DFT results

Formula, Symmetry, Method, Mean distance from Fe to its 12 nearest neighbours [Å]
Ni2Cu3FePd, "P1, no. 1", DFT (r2SCAN), 2.559